Within PBEsol on HSE06 geometries, Hf in an interstitial position in Si (charge +2, spin 1, about C3v symmetry, nucleus: Si with 4 Si at 2.33 to 2.36 Å, 4.85 Å from the atom with the most spin, mean of 3 alike) (remark: the ground state is unsure; the isotropic part lacks core polarization) is found to have an isotropic part of the ²⁹Si hyperfine tensor of -7.57 MHz and a b(²⁹Si) (A∥ = a + 2b) of -0.58 MHz.
Within DD-PBE0 on HSE06 geometries, Pt on Si's site in α-quartz SiO2 (P3221) (charge 0, spin 1, about C2 symmetry, nucleus: Si with 4 O at 1.61 to 1.63 Å, 3.17 Å from the atom with the most spin, mean of 2 alike) (remark: the isotropic part lacks core polarization) is found to have an isotropic part of the ²⁹Si hyperfine tensor of 6.02 MHz and a b(²⁹Si) (A∥ = a + 2b) of -0.31 MHz.
A vacant N site next to Al substituting for Si in orthorhombic Si2N2O (Cmc21) (charge -1, spin 1/2, about C1 symmetry, nucleus: Si with 1 O at 1.63 Å and 3 N at 1.70 to 1.72 Å, 5.81 Å from the atom with the most spin) was studied in PBEsol on HSE06 geometries (remark: the isotropic part lacks core polarization), where its isotropic part of the ²⁹Si hyperfine tensor equals -26.8 MHz and its b(²⁹Si) (A∥ = a + 2b) equals -2.05 MHz.
O on C's site next to interstitial F in 4H-SiC (P63mc) (4H polytype, charge 0, spin 1/2, on the quasi-cubic site of C, about Cs symmetry, nucleus: Si with 4 C at 1.89 to 1.90 Å, 3.3 Å from the atom with the most spin) was studied in HSE06 (remark: the isotropic part lacks core polarization), where its isotropic part of the ²⁹Si hyperfine tensor equals -89.9 MHz and its b(²⁹Si) (A∥ = a + 2b) equals -2.20 MHz.
Within r2SCAN on HSE06 geometries, Fe in an interstitial position in beta-Si3N4 (P63/m) (charge +1, spin 3/2, about S6 symmetry, nucleus: Si with 4 N at 1.72 to 1.75 Å, 2.8 Å from the atom with the most spin, mean of 6 alike) (remark: the isotropic part lacks core polarization) is found to have an isotropic part of the ²⁹Si hyperfine tensor of 0.00 MHz and a b(²⁹Si) (A∥ = a + 2b) of -0.54 MHz.